formula; symmetry; system; functional; mean atomic volume [Å³ per atom]
BaPbI; No. 166; +3% uniaxial strain along [11-20]; MACE-MPA-0+D3(BJ) (machine-learned potential); 42.6
Sc4TiVNi6; C2/m; at 10 GPa; PBEsol; 13.5
ordered Cs0.5Rb0.5LiSe; No. 99; -; HSE06; 28.1
HfZr2Zn3; No. 123; -; r2SCAN+rVV10; 17.9